Calculated properties

crystal  symmetry  method  optical transition energy (median) [eV]
BiTaO4  C2  HSE06+BSE  5.851
copper(I) aluminate (CuAlO2)  R-3m, no. 166  hybrid DFT (HSE06)  10.78
CsRbMgSe2  I-4m2, no. 119  r2SCAN+rVV10  5.150
InSb2O4Br  P4/mmm, no. 123  r2SCAN+D4  6.019